Computed values

HSE06 run on rhombohedral CaHgI2 [R-3m], (11-20)-oriented surface, 15.4 Å film finished: EA = 2.11 eV
optB88-vdW run on hexagonal AlC2Ti3 [P6_3/mmc], P_C defect, 1 in 16 (remark: doubtful: it includes the strain energy of another functional's geometry) finished: substitution energy E_sub = 1.16 eV
HSE12 run on La3Pd [Cmcm], (110) surface, 7.3 Å film (remark: doubtful: it includes the strain energy of another functional's geometry) finished: surface energy per unit area = 0.90 J/m²
LDA run on orthorhombic Pb4SSe2Te [Cmmm], P_Se defect, 1 in 8 (remark: doubtful: it includes the strain energy of another functional's geometry) finished: substitution energy E_sub = 1.61 eV
r2SCAN+SOC run on hexagonal AlPtTh [P-62m], (10-10)-oriented surface, 18.7 Å film finished: calculated bandgap = 0.00 eV
PBEsol run on monoclinic CsI2KO6 [Pm] finished: direction-averaged hole mass mh (harmonic mean) = 0.624 mₑ, Voigt–Reuss–Hill shear modulus = 14.99 GPa, E_VRH = 37.57 GPa, frequency of the highest optical mode at Γ in the computed cell = 763.5 cm-1, νH = 0.253, polycrystalline longitudinal sound velocity = 3.094 km s⁻¹
r2SCAN+rVV10 run on Pb3Sn2Se4Te [R3m], (11-20) surface, 8.6 Å film finished: EA = 3.60 eV
HSE06 run on tetragonal GaIr2Ti [I4/mmm] finished: N(E) within ~0.2 eV of EF = 0.196 states/eV per atom, mean Fermi velocity ⟨vF⟩ = 9.181 10⁵ m/s
LDA run on trigonal Ir2Rh7 [P-31m], (11-20)-oriented surface, 4.6 Å film (remark: doubtful: it includes the strain energy of another functional's geometry) finished: surface energy per unit area = 3.21 J/m²
r²SCAN run on Zr2Ge, (100) film, about 8 Å thick, with Sn for the outermost Ge finished: electron work function = 3.96 eV
r²SCAN run on rhombohedral Cd4Cu6PdPt [R-3m] finished: E_form = -0.13 eV atom⁻¹
r²SCAN run on B-O5Ta2 [C2/c], H_i^× defect, 28-atom cell, Ta-rich finished: formation energy E_f = 1.08 eV
r2SCAN+D3(BJ) run on monoclinic S7SeSn3Ti [Pm], two-dimensional crystal, 1 layer finished: cleaving energy = 0.30 J/m²
r²SCAN run on tetragonal Ga8Sn [I4/mmm], (1 1 0)-oriented surface, 12.3 Å film finished: mean distance to the closest neighbouring atom = 2.844 Å, film thickness measured between the outermost atomic centers = 10.32 Å, minimum distance between any two atoms = 2.783 Å
BEEF-vdW run on trigonal Cd3HgS2Te2 [P3m1], (11-20)-oriented surface, 6.5 Å film finished: valence band maximum below the vacuum level = 5.76 eV
PBEsol run on rhombohedral GdKS2 [R-3m], (11-20)-oriented surface, 4.0 Å film finished: surface energy per unit area = 0.59 J/m²
LDA run on B20 NiSi [P2_13], Rh_Ni defect, 1 in 16 (remark: doubtful: it includes the strain energy of another functional's geometry) finished: substitution energy E_sub = -0.69 eV
PBEsol run on tetragonal Hg2MgTe5Zn2 [I-4m2], (1 0 0)-oriented surface, 6.7 Å film finished: valence band maximum below the vacuum level = 4.94 eV
HISS run on Ga2SeTe, two-dimensional crystal finished: valence band maximum below the vacuum level = 6.20 eV
HISS run on cubic F6GaY [Fm-3m], (0 0 1)-oriented surface, 8.1 Å film finished: calculated lowest direct band-gap energy E_dir = 8.630 eV
HSE06 run on orthorhombic CoMo5Nb6 [Immm], (0 0 1)-oriented surface, 20.2 Å film (remark: doubtful: it includes the strain energy of another functional's geometry) finished: surface energy per unit area = 3.08 J/m²
PET-OMat-S (machine-learned potential) run on trigonal BaBi2Zn2 [P-3m1] finished: second-order elastic constant C44 = 6.57 GPa, νH = 0.351, polycrystalline longitudinal sound velocity = 2.576 km s⁻¹, aggregate shear-wave velocity VS = 1.232 km s⁻¹, elastic Debye temperature θD = 129.3 K
HSE06 run on triclinic Au6Cu3Ga2 [P-1], (1 0 0)-oriented surface, 9.1 Å film (remark: doubtful: it includes the strain energy of another functional's geometry) finished: surface energy per unit area = 1.01 J/m²
vdW-DF-cx run on LiAgCl2 [I-42d], neutral Li vacancy, 32-atom cell finished: cell spin magnetic moment = 0.930 μ_B, maximum local spin moment = 0.102 μ_B
rVV10 run on Cu2CrSe4 [I-42m], sheet, 2 layers finished: cleaving energy = 0.47 J/m²
r²SCAN run on orthorhombic C3Ge3Si2 [Fmm2], Ge_Si^× defect, 64-atom cell (remark: doubtful: the cell isn't fully relaxed) finished: calculated largest energy gap near the Fermi level = 0.524 eV, calculated occupied-unoccupied gap = 0.524 eV
MS0 run on Pt2PdSe6 [P-31m], sheet, 1 layer finished: valence band maximum below the vacuum level = 5.70 eV
r²SCAN run on MoCrP4 [Cm] finished: density ρ = 5.520 g/cm³, mean distance to the closest neighbouring atom = 2.349 Å, a = 8.320 Å, b-axis lattice constant = 3.097 Å, unit-cell edge length c = 7.288 Å, angle between the a and c axes of the conventional cell = 119.4 °
r²SCAN run on MgMnSn4 [Fmmm] finished: N(E) within ~0.4 eV of EF = 0.471 states/eV per atom, maximum local spin moment = 3.683 μ_B
HSE06 run on VPd2Ag [P4/mmm], Pt substituting for Pd, 1 in 16 finished: substitution energy E_sub = -0.46 eV
MS0 run on ZrTiCu2Si4 [P4mm], neutral Cu-on-Zr antisite, 32-atom cell finished: N(E) within ~0.4 eV of EF = 0.339 states/eV per atom
optB86b-vdW run on CaRhSi [P4/nmm], As substituting for Si, 1 in 8 (remark: doubtful: it includes the strain energy of another functional's geometry) finished: substitution energy E_sub = -0.06 eV